DFT results

formula & space group & method & result \\
\hline
AgTeO$_{2}$F & P2$_{1}$/m, monoclinic & r2SCAN+rVV10 & distance to the next valence band 0.03 eV \\
YPtAl$_{2}$ & Pnma, orthorhombic & r²SCAN & electrons per atom (filled shells, Y 4d) 2.1; band centre from the Fermi level (filled shells, Y 4d) -2.43 eV; electrons per atom (filled shells, Pt 5d) 9.0; band centre from the Fermi level (filled shells, Pt 5d) -4.21 eV; electrons per atom (filled shells, Al 3p) 2.3; band centre from the Fermi level (filled shells, Al 3p) -3.17 eV \\
Ti$_{4}$CrAl$_{3}$ & P4/mmm, tetragonal & r²SCAN & states at the Fermi level per eV per atom of its element (Ti 3d) 0.93; states at the Fermi level per eV per atom of its element (Cr 3d) 0.43; states at the Fermi level per eV per atom of its element (Al 3p) 0.13 \\
BiCuNiO$_{4}$ & Imma, orthorhombic & r2SCAN+U & calculated band gap with spin-orbit coupling 0.00 eV \\